First-principles data

Compound; Space group; Functional; Lowest optical phonon at the zone centre (negative if imaginary) [cm⁻¹]
FrCrSe₂; R3̄m, No. 166; PBEsol; 52.47
Sc₂CuGa₃; P3m1, No. 156; PET-OMAD-S (machine-learned potential); 120.1
Y₂LuScO₆; P2₁/c, No. 14; PBEsol; 58.85
Ag₃ZnIn₃; P6₃/mmc, No. 194; PET-OMAD-S (machine-learned potential); -28.59
MgSc5Se6; C2/m; PBEsol; 47.78
Sn₂PtS₆; C2/m, No. 12; rVV10; 63.35
LaScPt₂Zn; I4̄m2, No. 119; PET-OMAD-S (machine-learned potential); 65.29
AuAg₃In₈; Pm3̄m, No. 221; PBEsol; 50.67
InSnBr₃; R3̄, No. 148; MACE-MPA-0 (machine-learned potential); 28.31
TiRuIrAl; F4̄3m, No. 216; PBEsol; 214.3
Nb2VMo; F-43m; PBEsol; 198.9
Ir₈Cu; I4/mmm, No. 139; PBEsol; 108.8
Fe4Pt5; I4/mmm; MEAM (force field); 91.82
MgTiAuAg; F4̄3m, No. 216; EAM (force field); 102.4
Cs2Te3; Immm; PET-MAD-S 1.6 (machine-learned potential); -37.06
CoPt₂Cu₂; R3m, No. 160; EAM (force field); 41.83
Cu₂InAlS₄; I4̄2m, No. 121; PBEsol; 69.82
HgP₂; P4₃2₁2, No. 96; PBEsol; 31.35
Mg₄Ir₂GeSi; P6̄m2, No. 187; PET-OMat-S (machine-learned potential); 78.96
AlGeO₃; P3̄1m, No. 162; MACE-MPA-0 (machine-learned potential); 188.1
CoAg₂Al₂; I4mm, No. 107; PBEsol; 76.08
SrAuP; P-6m2; PET-OMat-S (machine-learned potential); 70.45
ScAuAgGa; F4̄3m, No. 216; PBEsol; 87.61
CoNi₂; I4₁/amd, No. 141; MEAM (force field); 111.6
La₆NO₅; C2/m, No. 12; MACE-MPA-0 (machine-learned potential); 94.70
ScHfRuCo; P4mm, No. 99; MACE-MPA-0 (machine-learned potential); 104.7
CsTlTe; P3m1, No. 156; LDA; 65.20
Hf₅CN₄; C2/m, No. 12; MACE-MPA-0 (machine-learned potential); 95.87
MgMnSi; P4/nmm, No. 129; PBEsol; 178.5
TaAu₅; P6̄2m, No. 189; PBEsol; 52.72
Pd₁₃Sn₂; P1̄, No. 2; PBEsol; 82.17
HfZr₄Zn₅; P4/mmm, No. 123; PBEsol; 58.50